Computed values

At the PBEsol level, P substituting for Al at the (101)[010] symmetric tilt grain boundary in θ-CuAl2 (1.08 solute atoms per nm²) (remark: not checked against measurements; a lower structure of the clean boundary exists) shows a segregation energy from the same sort of site in bulk CuAl2 (negative if bound) (most stable site) of -0.21 eV.
According to ωB97M-V//r²SCAN+rVV10, the reaction [C4H9S]* + Hf(NEtMe)4 → NEtMe* + [C4H9S]Hf(NEtMe)3 (Hf(NEtMe)4 = tetrakis(ethylmethylamido)hafnium) at a full inhibitor layer of butanethiol (bound by BuSH + OH* → C4H9S* + H2O; 3.3 per nm²), less one molecule per cell, on amorphous HfO2 with 6.7 OH per nm² (1.19 nm² cell) (remark: not checked against measurements; one patch of a glass that a learned potential made) has a reaction energy (from the separated reactants to the adsorbed products) of 0.16 eV.